Calculated properties

Task: estimate the DFT-r2SCAN result for FePd6Au (space group I41/amd).
Answer: maximum atomic magnetic moment μ_max 3.63 Bohr magnetons, magnetisation μ0M 0.49 T, absolute spin polarisation at the Fermi level 57 % and E(lowest non-FM order) − E(FM) 38 meV per magnetic atom

Q: What does DFT-r2SCAN give for CoNi8 (space group I4/mmm)?
A: The maximum atomic magnetic moment μ_max is 2.08 Bohr magnetons, the magnetisation μ0M is 0.97 T, the absolute spin polarisation at the Fermi level is 68 % and the E(lowest non-FM order) − E(FM) is 69 meV per magnetic atom.